Calculated properties

DFT-PBE gives tetragonal Co₉LaPt₂ (P4/mbm) an average volume per atom of 13.5 Å3/atom.